DFT results

## zinc-blende GaP, oxygen-silicon pair (O$_\text{P}$–Si$_\text{Ga}$), charge 0, atom: O with 1 Si at 1.62 Å and 1 Ga at 1.97 Å, part of the defect
HSE06 ΔSCF on r2SCAN geometries results
remark: such values missed their lab check; one k-point can split like atoms by about 0.3 eV
ΔE$_B$(O 1s) relative to O_P (q = +1): -0.55 eV

## α-quartz SiO$_2$, magnesium-zirconium pair (Mg$_\text{Si}$–Zr$_\text{Si}$), charge -2, atom: O with 1 Zr at 1.84 Å and 1 Mg at 1.92 Å, 1.8 Å from the defect
r2SCAN ΔSCF results
remark: such values missed their lab check
O 1s binding energy shift with respect to the pristine bulk: -4.91 eV
initial-state O 1s binding-energy shift with respect to the pristine crystal: -3.75 eV
final-state relaxation contribution to the O 1s BE shift from the perfect-lattice value: -1.16 eV

## amorphous In-Zn oxide (In:Zn = 1:2), O atom (neighbours Zn at 1.90 Å (which has 4 O), Zn at 1.92 Å (4 O), Zn at 1.96 Å (4 O), Zn at 2.16 Å (4 O); 3.8 Å from the defect) at an O vacancy holding one H (charge -1; as H on metal; the missing O was bonded to 2 In and 2 Zn; nearest metals Zn at 1.9 Å, In at 1.9 Å, Zn at 2.4 Å, In at 2.6 Å and Zn at 3.0 Å)
r2SCAN ΔSCF results
remark: not checked against measurements; a learned potential made the glass; it may ionize in a larger cell; metals trap two of the electrons, and in HSE06 such forms are almost never as stable as charge +1; without the cell's charged background, about 0.2 eV higher per unit of positive charge
O 1s binding energy relative to the average for oxygen in the defect-free film: 0.06 eV

## orthorhombic Hf0.5Zr0.5O2(100) on amorphous Al2O3, O atom (bonded to 2 Al at 1.85 to 1.94 Å, 1 Hf at 2.29 Å and 1 Zr at 2.34 Å; 2.4 Å from the defect's centre; 0.3 Å into the amorphous Al2O3 from the interface) at an O vacancy (charge 0; at the interface) in a stack
PBEsol ΔSCF on HSE06 geometries results
remark: atoms' shifts narrowly missed their lab check; one small model of the interface; the alloy is an ordered stand-in
ΔBE (O 1s, same atom, with defect minus without): 0.01 eV
O 1s initial-state shift referenced to the same atom without the defect: 0.19 eV
ΔE$_B$^final(O 1s), screening term only, vs. the same atom without the defect: -0.18 eV

## bare GaN(10-10) surface, O atom (in C5HF6O2; bonded to C, and to Ga of the surface; O-C 1.38 Å, O-surface Ga 1.89 Å) of reacted hexafluoroacetylacetone (enol) (split into C5HF6O2 (on Ga and N) and H (on N)), at a coverage of 1.01/nm²
r2SCAN ΔSCF on r2SCAN+rVV10 geometries results
remark: not checked against measurements; other products may be lower
O 1s chemical shift relative to O bonded to C in gas-phase Hhfac: -3.13 eV
initial-state part of the O 1s shift (relative to O bonded to C in gaseous Hhfac): -1.65 eV
final-state shift ΔE$_f$ of the O 1s level relative to O bonded to C in gaseous 1,1,1,5,5,5-hexafluoro-2,4-pentanedione: -1.48 eV

## amorphous In-Ga oxide (In:Ga = 2:1), O atom (neighbours Ga at 1.85 Å (which has 4 O), In at 2.24 Å (5 O), In at 2.34 Å (5 O), In at 2.54 Å (6 O); 2.3 Å from the defect) at an O vacancy holding one H (charge +1; as H on metal; the missing O was bonded to 2 In and 2 Ga; nearest metals Ga at 1.8 Å, In at 2.2 Å, Ga at 2.3 Å, In at 2.4 Å and Ga at 3.4 Å)
LAK ΔSCF on r2SCAN geometries results
remark: not checked against measurements; a learned potential made the glass; the structure isn't a minimum in HSE06; without the cell's charged background, about 0.2 eV higher per unit of positive charge
O 1s binding energy relative to the average for oxygen in the defect-free film: 0.24 eV

## amorphous indium gallium oxide with an atomic In:Ga ratio of 1:5, O atom (neighbours Ga at 1.85 Å (which has 4 O), Ga at 1.90 Å (5 O), In at 2.10 Å (6 O); 2.37 Å from the defect) at an O vacancy (charge +2; the missing O was bonded to 1 In and 2 Ga; nearest metals In at 2.3 Å, Ga at 2.5 Å, Ga at 2.9 Å, Ga at 3.1 Å and Ga at 3.3 Å)
r2SCAN ΔSCF results
remark: not checked against measurements; a learned potential made the glass; includes a lasting rearrangement of the glass; without the cell's charged background, about 0.2 eV higher per unit of positive charge
O 1s binding energy relative to the average for oxygen in the defect-free film: -0.08 eV

## a-Al$_2$O$_3$-coated a-InGa$_3$Zn$_2$O$_8$, O atom (bonded to 3 Al at 1.77 to 1.80 Å; 2.5 Å from the defect's centre; 3.7 Å into the amorphous Al2O3 from the interface) at interstitial O (charge -2; 2.8 Å into the amorphous Al2O3 from the interface) in a stack
r2SCAN ΔSCF on HSE06 geometries results
remark: atoms' shifts narrowly missed their lab check; one small model of the interface; includes a wider rearrangement of the stack
ΔBE (O 1s, same atom, with defect minus without): -0.96 eV

## m-HfO$_2$(010) between two Mo(110) contacts (5.6 extra O/nm²), added O atom (bonded to 3 Hf at 2.07 to 2.11 Å; 3.8 Å into the monoclinic HfO2(010) from the electrode's outer plane) at interstitial O (3.8 Å into the monoclinic HfO2(010) from the electrode's outer plane) in a stack
PBEsol ΔSCF on r2SCAN geometries results
remark: atoms' shifts narrowly missed their lab check; one small model of the interface; includes a wider rearrangement of the stack; atoms move off their sites; the shift's zero is unsure by a few tenths of an eV
ΔE$_B$(O 1s) with respect to the mean E$_B$ 3 to 5.5 Å from the metal in monoclinic HfO$_2$(010) without the defect: -0.26 eV
frozen-orbital (initial-state) contribution to the O 1s BE shift relative to the mean line of defect-free monoclinic HfO$_2$(010) at 3–5.5 Å from the metal: -0.28 eV
final-state (screening) component of the O 1s binding-energy shift with respect to the mean peak position 3–5.5 Å from the metal in monoclinic HfO$_2$(010) without the defect: 0.02 eV

## a-InGaZnO (In:Ga:Zn = 1:1:2), O atom (of a hydroxyl; neighbours Zn at 2.01 Å (which has 4 O), Zn at 2.02 Å (4 O), Zn at 2.03 Å (3 O); H at 0.987 Å; 0.99 Å from the defect) at interstitial H (charge -1; as a hydroxyl; nearest metals Zn at 2.4 Å, Zn at 2.4 Å, Zn at 2.5 Å, Zn at 2.8 Å and In at 2.9 Å)
r2SCAN ΔSCF results
remark: a learned potential made the glass; it may ionize in a larger cell; metals trap two of the electrons, and in HSE06 such forms are almost never as stable as charge +1; includes a lasting rearrangement of the glass; without the cell's charged background, about 0.2 eV higher per unit of positive charge
O 1s binding energy relative to the average for oxygen in the defect-free film: 1.61 eV

## amorphous indium zinc oxide with an atomic In:Zn ratio of 2:1, O atom (neighbours Zn at 1.86 Å (which has 4 O), Zn at 1.90 Å (4 O), In at 2.09 Å (6 O); 2.34 Å from the defect) at interstitial H (charge -1; as H on metal; nearest metals In at 1.9 Å, In at 2.0 Å, Zn at 2.5 Å, Zn at 2.8 Å and In at 3.0 Å)
r2SCAN ΔSCF results
remark: not checked against measurements; a learned potential made the glass; usually not the lowest form at this charge; without the cell's charged background, about 0.2 eV higher per unit of positive charge
O 1s binding energy relative to the average for oxygen in the defect-free film: -0.60 eV

## amorphous InGaZnO$_4$ generated with a cooling rate of 3 K/ps, O atom (neighbours Zn at 1.94 Å (which has 4 O), Zn at 2.03 Å (4 O), Zn at 2.11 Å (4 O), In at 2.13 Å (6 O); 3.46 Å from the defect) at an O vacancy (charge +2; the missing O was bonded to 2 In and 2 Zn; nearest metals Zn at 2.1 Å, In at 2.2 Å, In at 2.3 Å, Zn at 2.5 Å and Ga at 2.7 Å)
r2SCAN ΔSCF results
remark: not checked against measurements; a learned potential made the glass; includes a lasting rearrangement of the glass; without the cell's charged background, about 0.2 eV higher per unit of positive charge
O 1s binding energy relative to the average for oxygen in the defect-free film: -0.24 eV